First-principles data

Crystal	Case	Theory	Remark	Result
tetragonal polymorph of ZrO2 (P42/nmc) with 3.12% of its cation sites taken by Ge and 3.12% by Ce	unstressed, disorder represented by a single Zr30GeCeO64 quasirandom cell	r2SCAN+rVV10	-	average Bader charge of Ge 2.48 e; average Bader charge of Zr 2.70 e; average Bader charge of Ce 2.42 e; average Bader charge of O -1.34 e
a-In-Ga-O (cation ratio In:Ga = 2:1)	In atom (bonded to 5 O at 2.03 to 2.23 Å), defect-free, melt-quenched sample 5	HSE06 on r2SCAN geometries	such values missed their lab check, which had only other elements; a learned potential made the glass; the sign means little, as η is near 1	C_Q(¹¹⁵In) 55 MHz
inward P diffusion at Mo(110)	1.8 P atoms per nm², from the lowest-energy adsorption site to the lowest-energy subsurface site at depth ≤ 2.15 Å	rev-vdW-DF2 + harmonic transition-state theory	not checked against measurements; the saddle leads to a state with a displaced host atom	rate constant at 200 °C expressed as log₁₀(k/s⁻¹) -57.1; rate constant at 300 °C expressed as log₁₀(k/s⁻¹) -45.0; rate constant at 400 °C expressed as log₁₀(k/s⁻¹) -36.4
InAlP2 (P-4m2) with Si on 12.5% of the In sites (1.4×10²¹ cm⁻³)	ordered alloy, periodic array of neutral dopants, at the undoped r2SCAN lattice, no spin-orbit coupling	LAK on r2SCAN geometries	not checked against measurements	band velocity renormalization v/v_undoped at the Fermi surface (corrected for Brillouin-zone folding) 0.99; spectral weight of the unfolded band at the Fermi surface 83 %; fraction of the band's weight on silicon at the Fermi surface 9.1 %; replaced-atom character of the undoped band at the Fermi surface 5.3 %